Simulation summary

crystal  case  functional  remark  quadrupole coupling C_Q of ¹⁷O [MHz]
a-InGaZnO4 at a low density of 5.24 g/cm³  O atom (bonded to 2 Ga and 1 Zn; 2.56 Å from the defect) at an O vacancy holding one H (charge -1; as H on metal; the missing O was bonded to 1 Ga and 2 Zn; nearest metals Zn at 1.3 Å, Zn at 1.6 Å, Ga at 1.7 Å, In at 3.1 Å and Zn at 3.5 Å)  LAK on r2SCAN geometries  such values missed their lab check; a learned potential made the glass; metals trap two of the electrons, and in HSE06 such forms are almost never as stable as charge +1  5.04